First-principles data

Task: estimate the PET-OMat-S (machine-learned potential) result for Hf2Ti3CN4 (space group I4mm).
Answer: elastic constant C44 132.3 GPa, Poisson's ratio (Hill average) 0.238, longitudinal speed of sound in a polycrystal 7.167 km/s, transverse speed of sound in a polycrystal 4.202 km/s and elastic Debye temperature 629.3 K